Simulation summary

Mn(AsF6)2 (space group R-3) by r2SCAN+U+rVV10 => K_0 24 GPa
Ba3Ni17Ga10 (space group R-3m) by DFT (r2SCAN) => K_0 101 GPa
RbTi5O4Te2 (space group P4/mmm) by DFT-PBEsol => K_0 72 GPa
Sc5Ta2N8 (space group Cmcm) by DFT (r2SCAN) => K_0 235 GPa